Simulation summary

Task: estimate the MS1 result for InGaNAs in Pmn2₁, orthorhombic.
Answer: enthalpy of formation -0.08 eV atom⁻¹

Task: estimate the hybrid DFT (HSE06) result for BaZn2Sb in P4mm.
Answer: enthalpy of formation -0.29 eV atom⁻¹